First-principles data

When the neutral O vacancy (VO) (6-fold site) in Ba2Sc2O5 (barium scandium oxide) (space group #46) (36-atom supercell) is calculated with r2SCAN+D3(BJ), the total magnetic moment per cell is 2 Bohr magnetons and the maximum atom-resolved spin moment is 0.036 Bohr magnetons.

When TiNbCN (space group I41md) is calculated with HSE, the near-Fermi-level density of states (DOS, window half-width ≈ 0.2 eV) is 0.265 states/eV per atom.

We ran r²SCAN on CaGa3Al intermetallic (space group #107) and found that its a is 4.343 Å, its cell parameter along the c axis is 10.70 Å, its mass density is 4.544 g cm⁻³, its avg. NN distance rNN is 2.687 Å and its shortest interatomic contact is 2.481 Å.

When Hg substituting for Ag in stannite Ag2CdGeSe4 (space group I-42m) (1 in 8) is calculated with r2SCAN+SOC, the substitution energy E_sub is 0.6 eV.

When vacancy-ordered double perovskite Rb2PdBr6 is calculated with HISS, the theoretical band-gap energy is 2.0 eV.

We ran r²SCAN on the (110) facet of ordered AgCl0.5Br0.5 (space group #122) (4.2 Å slab) and found that its electron affinity χ is 3.7 eV.

When HfCrAl4 intermetallic (space group #51) is calculated with MACE-MPA-0 (machine-learned potential), the bulk modulus B0 is 103 GPa.

We ran TM on a neutral Rh interstitial in Zr6RhSb2 (space group P31m) (27-atom cell) and found that its near-Fermi-level density of states (DOS, window half-width ≈ 0.4 eV) is 0.765 states/eV per atom.

We ran r²SCAN on the neutral Rb vacancy (VRb) in RbEuO2 (rubidium europium oxide) (space group #166) (28-atom supercell, referenced to the pure elements) (remark: doubtful: it includes the strain energy of another functional's geometry) and found that its defect formation enthalpy ΔHf is 2.1 eV.

When Ba2PtPd (space group P21/m) is calculated with PET-OMat-S (machine-learned potential) (remark: without LO-TO splitting), the highest phonon wavenumber at q = 0 (without LO–TO splitting) is 108 cm^-1.

We ran HSE on the (100) facet of Ag4Al intermetallic (space group #87) (9.5 Å slab) and found that its vacuum work function is 3.9 eV.

We ran r2SCAN+rVV10 on the (110) facet of Ti3IrO (titanium iridium oxide) (space group #63) (5.7 Å slab) and found that its near-Fermi-level density of states (DOS, window half-width ≈ 0.4 eV) is 0.646 states/eV per atom.

We ran r²SCAN on Fe substituting for W (site 1 of 2) in NbW3Se8 (space group Imm2) (1 in 6) and found that its near-Fermi-level density of states (DOS, window half-width ≈ 0.4 eV) is 0.099 states/eV per atom.

When ordered LaCu2As0.5P1.5 (space group #38) is calculated with r²SCAN, the mass density is 6.657 g cm⁻³, the avg. NN distance rNN is 2.516 Å, the a is 5.566 Å, the unit cell dimension b is 5.563 Å, the cell parameter along the c axis is 11.28 Å and the mean bond length at the P site for 4-fold coordination is 2.348 Å.

When a neutral N interstitial defect (N_i) in SrPdRhGe2 (strontium palladium rhodium germanide) (space group #129) (30-atom supercell) is calculated with r²SCAN, the near-Fermi-level density of states (DOS, window half-width ≈ 0.4 eV) is 0.368 states/eV per atom.

When the (101) facet of V8Cr intermetallic (space group #139) (5.6 Å slab) is calculated with GGA-PBEsol, the near-Fermi-level density of states (DOS, window half-width ≈ 0.2 eV) is 1.449 states/eV per atom.

We ran PET-OMAD-S (machine-learned potential) on YRh2Sn (space group P63/mmc) and found that its min. optical phonon freq. at Γ (imag. as negative) is 62.95 cm^-1.

We ran r²SCAN on substitutional P on the Ge site (PGe) in Al2GeS (space group #122) (on 1 of 8 sublattice sites) and found that its a is 5.561 Å, its cell parameter along the c axis is 11.14 Å, its mean distance between the dopant and its 4 nearest neighbours is 2.374 Å and its change in average atomic volume is -1.329 %.

We ran GGA-PBEsol on a neutral N vacancy (site 4 of 7) in HfZr4Nb2N7 (space group Cm) (42-atom cell) and found that its near-Fermi-level density of states (DOS, window half-width ≈ 0.4 eV) is 0.339 states/eV per atom.

When Zr4NbCN4 (space group #8) is calculated with r²SCAN, the near-Fermi-level density of states (DOS, window half-width ≈ 0.4 eV) is 0.344 states/eV per atom.

When the (110) facet of TiPtCuAl intermetallic (space group #216) (6.5 Å slab) is calculated with EAM (force field), the surface energy is 1.6 J m-2.

When Ag3AuGeSb3 (space group #123) is calculated with rMS-RPBEl (remark: doubtful: it includes the strain energy of another functional's geometry), the mixing energy relative to Au4GeSb3 and Ag4GeSb3 in the Pm-3m structure is 3.918 meV atom⁻¹.

We ran PET-OMat-S (machine-learned potential) on the neutral Te vacancy (VTe) (next to 2 Ti and 1 Zr) in a sheet of Zr2TiTe6 (zirconium titanium telluride) (27-atom supercell, referenced to the pure elements) and found that its defect formation enthalpy ΔHf is 1.7 eV.

We ran r2SCAN+SOC on substitutional In on the Au site (InAu) in Ni2AuSe3 (nickel gold selenide) (space group #164) (on 1 of 6 sublattice sites) and found that its near-Fermi-level density of states (DOS, window half-width ≈ 0.4 eV) is 0.270 states/eV per atom.